Relaxed structures from a DFT study of Be on Si's site next to S on C's site in SiC (P63mc)

They can include metastable forms and reference structures, such as a clean host or a free molecule. Learned potentials proposed many of the starting structures, and made any amorphous part.

A periodic cell (BeC199SSi199), relaxed in r2SCAN:
400
Lattice="15.3893 0 0 -7.6947 13.3275 0 0 0 20.1545" pbc="T T T"
Si 9.234 0 -0.002
Si 12.31 0 -0.002
Si 10.772 2.666 -0.001
Si -3.079 5.332 0
Si -0.002 5.332 -0.002
Si 6.156 5.332 -0.002
Si 9.234 5.332 0
Si -4.617 7.996 0
Si -1.54 7.996 -0.001
Si 1.538 7.997 0
Si 4.616 7.997 0
Si 7.694 7.996 -0.001
Si 0 10.662 -0.001
Si 3.077 10.662 0
Si 6.154 10.662 -0.001
C 6.162 0.001 1.879
C 9.234 0 1.888
C 12.31 0 1.888
C 15.382 0.001 1.879
C -1.541 2.666 1.887
C 1.533 2.67 1.879
C 4.621 2.67 1.879
C 7.695 2.666 1.887
C 10.772 2.666 1.889
C -3.079 5.331 1.889
C -0.002 5.332 1.888
C 3.077 5.332 1.888
C 6.156 5.332 1.888
C 9.233 5.331 1.889
C -4.617 7.997 1.888
C -1.539 7.995 1.887
C 1.539 7.997 1.889
C 4.616 7.997 1.889
C 7.694 7.995 1.887
C -3.077 10.654 1.879
C 0 10.662 1.887
C 3.077 10.662 1.889
C 6.154 10.662 1.887
C 9.231 10.654 1.879
C -4.617 13.326 1.891
Si -0.004 1.778 2.512
Si 3.077 1.796 2.483
Si 6.159 1.778 2.512
Si 9.234 1.777 2.519
Si 12.31 1.777 2.519
Si -1.541 4.444 2.519
Si 1.537 4.447 2.516
Si 4.618 4.447 2.516
Si 7.696 4.444 2.519
Si 10.772 4.444 2.52
Si -3.079 7.109 2.522
Si -0.001 7.109 2.519
Si 3.077 7.11 2.52
Si 6.156 7.109 2.519
Si 9.233 7.109 2.522
Si -4.617 9.772 2.525
Si -1.537 9.77 2.522
Si 1.538 9.773 2.521
Si 4.616 9.773 2.521
Si 7.692 9.77 2.522
Si -6.176 12.424 2.489
Si -3.059 12.424 2.489
Si 0.004 12.436 2.517
Si 3.077 12.438 2.518
Si 6.151 12.436 2.517
C -0.003 1.778 4.411
C 3.077 1.799 4.387
C 6.158 1.778 4.411
C 9.234 1.777 4.415
C 12.31 1.777 4.415
C -1.54 4.443 4.415
C 1.538 4.443 4.414
C 4.617 4.443 4.414
C 7.695 4.443 4.415
C 10.772 4.443 4.416
C -3.078 7.108 4.415
C 0.001 7.108 4.413
C 3.077 7.107 4.416
C 6.154 7.108 4.413
C 9.233 7.108 4.415
C -4.617 9.773 4.415
C -1.539 9.773 4.41
C 1.539 9.774 4.415
C 4.616 9.774 4.415
C 7.693 9.773 4.41
C -6.176 12.426 4.387
C -3.058 12.426 4.387
C 0.001 12.438 4.414
C 3.077 12.438 4.413
C 6.154 12.438 4.414
Si -4.617 13.322 4.772
Si 6.164 0.003 5.031
Si 15.38 0.003 5.031
Si 1.526 2.671 5.028
Si 4.628 2.671 5.028
Si 7.7 2.669 5.038
Si 10.772 2.667 5.039
Si 13.844 2.669 5.038
Si -3.08 5.335 5.04
Si -0.004 5.336 5.037
Si 3.077 5.333 5.039
Si 6.158 5.336 5.037
Si 9.234 5.335 5.04
Si -4.617 7.999 5.046
Si -1.539 7.998 5.042
Si 1.538 7.997 5.039
Si 4.617 7.997 5.039
Si 7.694 7.998 5.042
Si -0.004 10.657 5.044
Si 3.077 10.66 5.04
Si 6.159 10.657 5.044
Si 1.541 13.326 5.037
Si 4.613 13.326 5.037
Si -3.083 10.644 5.081
Si 9.237 10.644 5.081
C 1.526 2.689 6.927
C 4.628 2.689 6.927
C 7.699 2.667 6.93
C 10.772 2.665 6.929
C 13.845 2.667 6.93
C -3.079 5.331 6.929
C -0.002 5.338 6.927
C 3.077 5.33 6.929
C 6.157 5.338 6.927
C 9.234 5.332 6.929
C -4.617 7.995 6.929
C -1.534 7.985 6.929
C 1.54 7.997 6.928
C 4.615 7.997 6.928
C 7.688 7.985 6.929
C -3.059 10.636 6.93
C 9.213 10.636 6.93
C 0.004 10.665 6.931
C 3.077 10.661 6.929
C 6.15 10.665 6.931
S -4.617 13.226 6.939
C -1.509 13.326 6.926
C 1.549 13.325 6.926
C 4.606 13.325 6.926
C 7.664 13.326 6.926
Si 7.725 0.887 7.561
Si 10.772 0.889 7.56
Si 13.819 0.887 7.561
Si 1.349 0.991 7.637
Si 4.806 0.991 7.637
Si -0.021 3.581 7.563
Si 3.077 3.564 7.573
Si 6.175 3.581 7.563
Si 9.238 3.56 7.56
Si 12.306 3.56 7.56
Si -1.542 6.225 7.56
Si 1.537 6.225 7.56
Si 4.617 6.225 7.56
Si 7.697 6.225 7.56
Si 10.772 6.229 7.559
Si -3.073 8.901 7.551
Si -0.004 8.885 7.557
Si 3.077 8.886 7.559
Si 6.158 8.885 7.557
Si 9.227 8.901 7.551
Si -1.568 11.521 7.563
Si 1.538 11.545 7.56
Si 4.617 11.545 7.56
Si 7.722 11.521 7.563
Be -4.617 11.24 7.67
C 1.523 0.9 9.478
C 4.632 0.9 9.478
C 7.699 0.889 9.456
C 10.772 0.889 9.456
C 13.845 0.889 9.456
C -0.002 3.559 9.457
C 3.077 3.554 9.463
C 6.157 3.559 9.457
C 9.234 3.555 9.455
C 12.31 3.555 9.455
C -1.54 6.221 9.456
C 1.538 6.221 9.456
C 4.617 6.221 9.456
C 7.694 6.221 9.456
C 10.772 6.22 9.455
C -3.077 8.884 9.455
C -0.001 8.885 9.455
C 3.077 8.885 9.455
C 6.155 8.885 9.455
C 9.231 8.884 9.455
C -4.617 11.536 9.485
C -1.54 11.55 9.461
C 1.539 11.55 9.456
C 4.616 11.55 9.456
C 7.695 11.55 9.461
Si 1.535 2.679 10.099
Si 4.62 2.679 10.099
Si 7.698 2.667 10.081
Si 10.772 2.667 10.079
Si 13.845 2.667 10.081
Si -3.08 5.335 10.078
Si -0.004 5.338 10.081
Si 3.077 5.338 10.082
Si 6.159 5.338 10.081
Si 9.235 5.335 10.078
Si -4.617 8.004 10.072
Si -1.545 8.002 10.077
Si 1.537 8 10.078
Si 4.618 8 10.078
Si 7.7 8.002 10.077
Si -6.133 10.67 10.073
Si -3.101 10.67 10.073
Si -0.005 10.662 10.078
Si 3.077 10.662 10.078
Si 6.16 10.662 10.078
Si -4.617 13.283 10.067
Si -1.525 13.314 10.093
Si 1.542 13.325 10.081
Si 4.613 13.325 10.081
Si 7.679 13.314 10.093
C 3.077 0.007 11.965
C 6.158 0 11.975
C 9.234 0 11.969
C 12.31 0 11.969
C 15.386 0 11.975
C -1.54 2.666 11.969
C 1.537 2.67 11.977
C 4.617 2.67 11.977
C 7.695 2.666 11.969
C 10.772 2.666 11.968
C -3.079 5.332 11.967
C 0 5.333 11.969
C 3.077 5.333 11.97
C 6.155 5.333 11.969
C 9.233 5.332 11.967
C -4.617 7.998 11.966
C -1.538 7.997 11.968
C 1.538 7.997 11.968
C 4.616 7.997 11.968
C 7.693 7.997 11.968
C -3.072 10.658 11.976
C 0.001 10.662 11.969
C 3.077 10.662 11.968
C 6.154 10.662 11.969
C 9.226 10.658 11.976
Si -0.003 1.777 12.602
Si 3.077 1.775 12.601
Si 6.158 1.777 12.602
Si 9.234 1.777 12.598
Si 12.31 1.777 12.598
Si -1.541 4.445 12.598
Si 1.538 4.448 12.603
Si 4.617 4.448 12.603
Si 7.695 4.445 12.598
Si 10.772 4.445 12.597
Si -3.079 7.111 12.596
Si -0.002 7.111 12.598
Si 3.077 7.111 12.598
Si 6.157 7.111 12.598
Si 9.234 7.111 12.596
Si -4.617 9.776 12.596
Si -1.541 9.774 12.6
Si 1.538 9.774 12.598
Si 4.617 9.774 12.598
Si 7.695 9.774 12.6
Si -6.154 12.434 12.596
Si -3.081 12.434 12.596
Si 0.001 12.436 12.601
Si 3.077 12.438 12.599
Si 6.153 12.436 12.601
C -0.001 1.778 14.495
C 3.077 1.779 14.496
C 6.156 1.778 14.495
C 9.233 1.777 14.494
C 12.311 1.777 14.494
C -1.54 4.443 14.494
C 1.538 4.445 14.496
C 4.616 4.445 14.496
C 7.694 4.443 14.494
C 10.772 4.443 14.493
C -3.078 7.109 14.493
C 0 7.109 14.494
C 3.077 7.109 14.494
C 6.155 7.109 14.494
C 9.233 7.109 14.493
C -4.617 9.773 14.495
C -1.537 9.773 14.497
C 1.539 9.774 14.494
C 4.616 9.774 14.494
C 7.692 9.773 14.497
C -6.156 12.44 14.494
C -3.079 12.44 14.494
C 0 12.439 14.496
C 3.077 12.439 14.494
C 6.154 12.439 14.496
Si 0 -0.001 15.115
Si 3.077 0 15.115
Si 6.155 -0.001 15.115
Si 9.233 0 15.116
Si 12.311 0 15.116
Si -1.54 2.667 15.116
Si 1.538 2.667 15.117
Si 4.616 2.667 15.116
Si 7.695 2.667 15.116
Si 10.772 2.667 15.116
Si -3.079 5.333 15.115
Si -0.001 5.333 15.116
Si 3.077 5.333 15.117
Si 6.156 5.333 15.116
Si 9.233 5.333 15.115
Si -4.617 7.997 15.115
Si -1.539 7.997 15.116
Si 1.538 7.997 15.116
Si 4.616 7.997 15.116
Si 7.694 7.997 15.116
Si -6.156 10.661 15.114
Si -3.078 10.661 15.114
Si 0 10.661 15.117
Si 3.077 10.662 15.116
Si 6.155 10.661 15.117
C -0.001 0 17.005
C 3.077 0 17.005
C 6.156 0 17.005
C 9.234 0 17.005
C 12.31 0 17.005
C -1.54 2.666 17.005
C 1.538 2.666 17.006
C 4.617 2.666 17.006
C 7.695 2.666 17.005
C 10.772 2.666 17.005
C -3.079 5.331 17.005
C -0.001 5.332 17.005
C 3.077 5.332 17.006
C 6.156 5.332 17.005
C 9.233 5.331 17.005
C -4.617 7.996 17.004
C -1.539 7.996 17.006
C 1.538 7.997 17.006
C 4.616 7.997 17.006
C 7.694 7.996 17.006
C -6.157 10.662 17.005
C -3.078 10.662 17.005
C 0 10.662 17.006
C 3.077 10.662 17.006
C 6.154 10.662 17.006
Si 1.538 0.888 17.632
Si 4.616 0.888 17.632
Si 7.695 0.889 17.633
Si 10.772 0.889 17.635
Si 13.849 0.889 17.633
Si -0.002 3.555 17.633
Si 3.077 3.555 17.633
Si 6.157 3.555 17.633
Si 9.234 3.555 17.635
Si 12.31 3.555 17.635
Si -1.54 6.22 17.635
Si 1.538 6.22 17.635
Si 4.617 6.22 17.635
Si 7.695 6.22 17.635
Si 10.772 6.22 17.635
Si -3.079 8.884 17.633
Si -0.001 8.885 17.636
Si 3.077 8.885 17.636
Si 6.155 8.885 17.636
Si 9.233 8.884 17.633
Si -4.617 11.55 17.632
Si -1.539 11.55 17.633
Si 7.694 11.55 17.633
Si 1.539 11.551 17.635
Si 4.616 11.551 17.635
C 1.538 0.889 19.529
C 4.617 0.889 19.529
C 7.696 0.89 19.528
C 10.772 0.889 19.531
C 13.848 0.89 19.528
C -0.003 3.555 19.528
C 3.077 3.555 19.529
C 6.157 3.555 19.528
C 9.234 3.555 19.531
C 12.31 3.555 19.531
C -1.54 6.219 19.531
C 1.538 6.22 19.531
C 4.617 6.22 19.531
C 7.695 6.219 19.531
C 10.772 6.219 19.531
C -3.078 8.883 19.528
C -0.001 8.885 19.531
C 3.077 8.885 19.531
C 6.155 8.885 19.531
C 9.233 8.883 19.528
C -4.617 11.55 19.529
C -1.539 11.55 19.529
C 1.539 11.551 19.531
C 4.616 11.551 19.531
C 7.693 11.55 19.529
Si 6.159 0 20.145
Si 15.385 0 20.145
Si 1.535 2.668 20.144
Si 4.619 2.668 20.144
Si -3.078 10.658 20.148
Si 9.232 10.658 20.148
Si -4.617 13.326 20.146
Si 7.696 2.666 20.151
Si 13.848 2.666 20.151
Si 3.077 5.332 20.152

A periodic cell (BeC199SSi199, charge +1, net moment 1 μB), relaxed in HSEsol:
400
Lattice="15.3109 0 0 -7.6554 13.2596 0 0 0 20.0429" pbc="T T T"
Si 3.062 0.003 -0.001
Si 9.187 0.003 -0.001
Si 12.247 0.001 -0.001
Si 7.659 2.652 0
Si 10.716 2.653 -0.001
Si 6.14 5.295 0.022
Si 9.188 5.306 0
Si -4.594 7.958 -0.001
Si -1.533 7.959 -0.001
Si 7.657 7.952 -0.001
Si -6.125 10.608 -0.002
Si -3.063 10.611 0
C 4.602 2.553 1.846
C 3.06 0 1.88
C 9.189 0.001 1.88
C 12.249 -0.001 1.879
C 1.509 2.626 1.876
C 7.667 2.653 1.879
C 10.72 2.652 1.879
C 13.775 2.65 1.88
S 3.149 5.234 1.88
C -0.028 5.307 1.877
C 6.161 5.29 1.871
C 9.202 5.304 1.878
C 12.242 5.308 1.877
C -4.593 7.959 1.879
C -1.531 7.958 1.88
C 1.516 7.973 1.876
C 4.61 7.974 1.875
C 7.655 7.953 1.879
C -6.123 10.607 1.878
C -3.063 10.612 1.88
C -0.008 10.616 1.877
C 3.063 10.609 1.88
C 6.131 10.612 1.876
C 7.65 13.248 1.877
C -1.53 13.256 1.877
Si -0.025 1.738 2.511
Si 3.058 1.775 2.532
Si 6.148 1.776 2.522
Si 9.191 1.77 2.509
Si 12.242 1.765 2.508
Si -1.567 4.417 2.511
Si 7.663 4.43 2.504
Si 10.716 4.42 2.508
Si 6.13 7.038 2.515
Si -3.067 7.075 2.509
Si -0.012 7.078 2.522
Si 9.188 7.069 2.507
Si -4.593 9.725 2.509
Si -1.536 9.729 2.51
Si 4.61 9.749 2.509
Si 7.655 9.72 2.51
Si 1.519 9.755 2.512
Si -6.13 12.373 2.513
Si -3.062 12.38 2.512
Si 0.005 12.383 2.512
Si 3.063 12.381 2.509
Si 6.121 12.373 2.509
Si 1.335 4.307 2.59
Si 3.067 7.289 2.587
Be 4.867 4.378 2.673
C -0.004 1.763 4.394
C 3.059 1.769 4.404
C 6.129 1.767 4.398
C 9.189 1.767 4.393
C 12.248 1.766 4.392
C -1.536 4.42 4.394
C 1.511 4.411 4.418
C 4.603 4.408 4.416
C 7.661 4.419 4.393
C 10.718 4.419 4.393
C -3.063 7.072 4.393
C -0.001 7.071 4.401
C 3.06 7.085 4.415
C 6.123 7.065 4.396
C 9.187 7.071 4.392
C -4.593 9.724 4.392
C -1.532 9.725 4.393
C 1.529 9.725 4.394
C 4.595 9.724 4.393
C 7.655 9.721 4.393
C -6.126 12.375 4.394
C -3.062 12.378 4.394
C 0 12.377 4.394
C 3.062 12.375 4.392
C 6.123 12.374 4.393
Si 6.124 0.002 5.017
Si 9.187 0.002 5.015
Si 12.248 -0.001 5.015
Si 1.527 2.633 5.036
Si 13.774 2.649 5.017
Si 4.599 2.665 5.018
Si 7.659 2.655 5.015
Si 10.717 2.652 5.014
Si -0.018 5.309 5.036
Si 3.088 5.283 5.006
Si 6.119 5.286 5.014
Si 9.186 5.303 5.014
Si 12.242 5.305 5.017
Si -1.538 7.959 5.018
Si 1.518 7.964 5.035
Si 4.611 7.96 5.03
Si 7.656 7.95 5.013
Si 10.715 7.956 5.014
Si -3.064 10.609 5.015
Si -0.004 10.612 5.017
Si 3.063 10.61 5.016
Si 6.128 10.607 5.016
Si 9.186 10.605 5.015
Si -4.593 13.257 5.019
Si 7.653 13.254 5.018
C 6.124 -0.001 6.894
C 9.187 -0.001 6.892
C 12.248 -0.001 6.891
C 1.528 2.649 6.902
C 4.593 2.643 6.9
C -1.532 2.651 6.893
C 7.656 2.651 6.893
C 10.718 2.652 6.892
C -3.063 5.304 6.893
C -0.005 5.305 6.902
C 3.057 5.304 6.887
C 6.13 5.304 6.899
C 9.188 5.304 6.892
C -4.594 7.956 6.891
C -1.533 7.957 6.894
C 1.528 7.957 6.901
C 4.594 7.956 6.899
C 7.656 7.955 6.892
C -6.125 10.607 6.892
C -3.063 10.608 6.892
C -0.001 10.608 6.893
C 3.062 10.607 6.892
C 6.124 10.606 6.893
C -4.594 13.258 6.895
C 7.654 13.258 6.894
Si 1.531 0.879 7.525
Si 4.593 0.882 7.524
Si 7.655 0.884 7.519
Si 10.717 0.884 7.519
Si 13.778 0.883 7.52
Si -0.004 3.534 7.526
Si 3.066 3.534 7.52
Si 6.124 3.535 7.52
Si 9.186 3.536 7.519
Si 12.246 3.536 7.52
Si -1.537 6.19 7.526
Si 1.531 6.187 7.523
Si 4.596 6.183 7.518
Si 7.657 6.187 7.521
Si 10.716 6.188 7.52
Si -3.065 8.841 7.52
Si -0.004 8.842 7.525
Si 3.063 8.841 7.524
Si 6.128 8.839 7.523
Si 9.186 8.839 7.519
Si -4.594 11.49 7.521
Si -1.532 11.492 7.521
Si 1.531 11.493 7.52
Si 4.594 11.492 7.52
Si 7.655 11.49 7.521
C 1.531 0.882 9.407
C 4.593 0.881 9.407
C 7.655 0.883 9.403
C 10.717 0.884 9.403
C 13.779 0.884 9.404
C -0.001 3.536 9.406
C 3.062 3.536 9.404
C 6.125 3.535 9.405
C 9.187 3.536 9.403
C 12.248 3.536 9.404
C -1.533 6.189 9.407
C 1.53 6.188 9.405
C 4.592 6.187 9.403
C 7.657 6.188 9.406
C 10.718 6.188 9.404
C -3.063 8.84 9.404
C -0.001 8.84 9.406
C 3.062 8.84 9.405
C 6.125 8.839 9.405
C 9.187 8.84 9.403
C -4.594 11.491 9.404
C -1.532 11.491 9.404
C 1.531 11.491 9.403
C 4.593 11.491 9.403
C 7.655 11.491 9.404
Si 6.125 -0.001 10.023
Si 9.186 0 10.022
Si 12.248 0 10.022
Si 15.31 -0.001 10.023
Si 1.531 2.651 10.022
Si 4.594 2.651 10.021
Si 7.656 2.651 10.021
Si 10.717 2.652 10.022
Si 13.778 2.651 10.023
Si -0.001 5.304 10.023
Si 3.062 5.304 10.022
Si 6.125 5.303 10.02
Si 9.187 5.304 10.022
Si 12.247 5.304 10.023
Si -4.594 7.956 10.023
Si -1.533 7.957 10.024
Si 1.53 7.956 10.023
Si 4.593 7.955 10.021
Si 7.657 7.955 10.023
Si -6.125 10.607 10.023
Si -3.063 10.608 10.023
Si -0.001 10.609 10.023
Si 3.062 10.609 10.022
Si 6.124 10.608 10.022
Si -4.593 13.258 10.024
C -0.001 -0.001 11.901
C 3.062 -0.001 11.902
C 6.125 -0.001 11.901
C 9.187 0 11.901
C 12.248 0 11.901
C -1.532 2.652 11.901
C 1.53 2.652 11.901
C 4.593 2.652 11.901
C 7.656 2.651 11.9
C 10.718 2.652 11.901
C -3.063 5.304 11.901
C -0.001 5.304 11.902
C 3.062 5.304 11.901
C 6.125 5.304 11.9
C 9.187 5.304 11.901
C -4.593 7.956 11.902
C -1.532 7.957 11.902
C 1.531 7.956 11.902
C 4.593 7.956 11.9
C 7.656 7.957 11.901
C -6.124 10.608 11.902
C -3.062 10.608 11.902
C -0.001 10.608 11.901
C 3.062 10.609 11.9
C 6.125 10.608 11.901
Si -0.002 1.767 12.524
Si 3.062 1.767 12.524
Si 6.126 1.768 12.523
Si 9.187 1.768 12.526
Si 12.248 1.768 12.526
Si -1.533 4.419 12.525
Si 1.531 4.42 12.524
Si 4.594 4.42 12.523
Si 7.657 4.419 12.523
Si 10.717 4.42 12.526
Si -3.063 7.072 12.527
Si -0.001 7.073 12.525
Si 3.062 7.072 12.524
Si 6.126 7.072 12.524
Si 9.187 7.072 12.527
Si -4.593 9.724 12.527
Si -1.532 9.725 12.527
Si 1.531 9.726 12.524
Si 4.593 9.725 12.524
Si 7.656 9.724 12.527
Si -6.125 12.375 12.527
Si -3.062 12.376 12.527
Si 0 12.376 12.526
Si 3.062 12.376 12.526
Si 6.124 12.376 12.526
C -0.003 1.767 14.409
C 3.062 1.768 14.41
C 6.127 1.767 14.408
C 9.188 1.768 14.412
C 12.248 1.768 14.412
C -1.533 4.419 14.41
C 1.531 4.42 14.411
C 4.594 4.421 14.41
C 7.658 4.419 14.408
C 10.718 4.42 14.412
C -3.062 7.072 14.413
C -0.001 7.073 14.411
C 3.062 7.073 14.411
C 6.125 7.073 14.409
C 9.187 7.072 14.412
C -4.593 9.724 14.413
C -1.531 9.725 14.413
C 1.531 9.727 14.41
C 4.593 9.727 14.409
C 7.656 9.725 14.412
C -6.125 12.376 14.412
C -3.062 12.376 14.413
C 0.001 12.376 14.412
C 3.062 12.377 14.412
C 6.124 12.376 14.412
Si -0.001 -0.001 15.028
Si 3.062 -0.001 15.027
Si 6.126 0 15.027
Si 9.187 0.001 15.029
Si 12.248 0.001 15.03
Si 1.527 2.649 15.018
Si 4.597 2.65 15.018
Si 7.658 2.652 15.027
Si 10.717 2.652 15.03
Si 13.778 2.651 15.027
Si -3.064 5.304 15.028
Si -0.005 5.303 15.02
Si 3.063 5.305 15.021
Si 6.13 5.304 15.019
Si 9.188 5.304 15.028
Si -4.593 7.957 15.03
Si -1.533 7.957 15.028
Si 1.53 7.961 15.02
Si 4.595 7.961 15.02
Si 7.657 7.957 15.028
Si -6.124 10.608 15.03
Si -3.063 10.608 15.03
Si 0 10.61 15.029
Si 3.062 10.61 15.027
Si 6.125 10.609 15.028
C 3.061 0 16.909
C 6.127 0.001 16.908
C 9.187 0.001 16.911
C 12.248 0.001 16.911
C 15.309 0 16.91
C 1.524 2.647 16.899
C 4.6 2.648 16.899
C 7.658 2.652 16.908
C 10.718 2.652 16.911
C 13.778 2.652 16.909
C -3.063 5.304 16.91
C -0.008 5.302 16.901
C 3.063 5.305 16.915
C 6.133 5.303 16.898
C 9.189 5.304 16.908
C -4.593 7.957 16.911
C -1.532 7.957 16.911
C 1.529 7.964 16.901
C 4.596 7.964 16.9
C 7.657 7.957 16.909
C -6.124 10.609 16.911
C -3.062 10.609 16.911
C 0 10.61 16.911
C 3.062 10.61 16.909
C 6.125 10.609 16.91
Si 1.529 0.879 17.531
Si 4.595 0.881 17.527
Si 7.657 0.885 17.535
Si 10.718 0.885 17.536
Si 13.778 0.883 17.535
Si -0.004 3.534 17.527
Si 3.062 3.512 17.495
Si 6.13 3.537 17.529
Si 9.188 3.537 17.536
Si 12.247 3.537 17.535
Si -1.537 6.19 17.532
Si 1.511 6.2 17.498
Si 4.618 6.199 17.5
Si 7.662 6.189 17.534
Si 10.717 6.189 17.535
Si -3.064 8.842 17.536
Si -0.004 8.845 17.532
Si 3.063 8.844 17.527
Si 6.129 8.843 17.532
Si 9.187 8.841 17.536
Si -4.593 11.492 17.536
Si -1.532 11.494 17.534
Si 1.531 11.494 17.535
Si 4.594 11.493 17.535
Si 7.656 11.491 17.534
C 1.529 0.883 19.421
C 4.593 0.881 19.415
C 7.657 0.885 19.422
C 10.718 0.885 19.423
C 13.779 0.884 19.423
C -0.003 3.536 19.418
C 3.059 3.512 19.388
C 6.129 3.537 19.414
C 9.188 3.538 19.422
C 12.248 3.537 19.422
C -1.532 6.19 19.422
C 1.51 6.2 19.395
C 4.617 6.2 19.392
C 7.658 6.188 19.416
C 10.718 6.191 19.421
C -3.062 8.843 19.424
C -0.001 8.843 19.422
C 3.063 8.842 19.418
C 6.126 8.841 19.421
C 9.186 8.841 19.423
C -4.594 11.495 19.424
C -1.532 11.494 19.422
C 1.531 11.493 19.423
C 4.594 11.492 19.423
C 7.656 11.491 19.421
Si 3.066 5.305 19.756
Si 6.127 0.004 20.04
Si 1.518 2.645 20.029
Si 13.772 2.649 20.04
Si 4.609 2.657 20.032
Si -0.013 5.298 20.03
Si 12.243 5.305 20.039
Si 1.532 7.971 20.029
Si 4.595 7.967 20.03
Si -0.001 10.614 20.038
Si 3.063 10.614 20.04
Si 6.126 10.61 20.038
Si 7.652 13.256 20.039
